First-principles data

With r2SCAN+D3(BJ), we obtain for Li3CuCl4 (R3m) a calculated smallest direct gap of 2.313 eV.
With DFT-r2SCAN, we obtain for a (110) film of Al2PAs (about 8 Å thick, with N for the outermost As) a calculated smallest direct gap of 1.538 eV.
With GW (G0W0 from r2SCAN), we obtain for Sn2PtS6 (C2/m) a calculated smallest direct gap of 2.490 eV.
With HSE03, we obtain for a (11-20) slab of BeZn<sub>3</sub>S<sub>2</sub>Se<sub>2</sub> (R3m, rhombohedral) (5.7 Å thick) a calculated smallest direct gap of 3.137 eV.
With TPSS, we obtain for a (10-10) slab of SrCa<sub>2</sub>O<sub>3</sub> (P-3m1, trigonal) (12.0 Å thick) a calculated smallest direct gap of 0.813 eV.
Calculations on Li<sub>2</sub>BrI (Cm, monoclinic) with WC yield a calculated smallest direct gap of 4.139 eV.
With r2SCAN+rVV10, we obtain for a (100) slab of Na<sub>2</sub>TlPS<sub>4</sub> (I-42m, tetragonal) (14.1 Å thick) a calculated smallest direct gap of 2.752 eV.
Calculations on a (11-20) slab of SrCuBi (P6<sub>3</sub>/mmc, hexagonal) (4.6 Å thick) with DFT-HSE06 yield a calculated smallest direct gap of 1.362 eV.
With HSEsol, we obtain for CsCNSe (Pnma, orthorhombic) a calculated smallest direct gap of 4.686 eV.
Calculations on a (010) slab of BaMgSi (Pnma, orthorhombic) (11.9 Å thick) with DFT-HSE06 yield a calculated smallest direct gap of 0.441 eV.
With DFT-r2SCAN, we obtain for the (100) surface of Rb2PBr5 (I4mm) (7.7 Å film) a calculated smallest direct gap of 3.204 eV.
With HISS+SOC, we obtain for a 2D sheet of HfTeHI (R3m, rhombohedral) (number of layers: 2) a calculated smallest direct gap of 1.355 eV and a hole mass (harmonic mean over directions) of 0.514 m_e.